Calculated properties

* orthorhombic CdSnSe2 in Pnma, No. 62, V_Cd^0 defect: DFT-r2SCAN change of the net moment by a vacancy 0.00 μB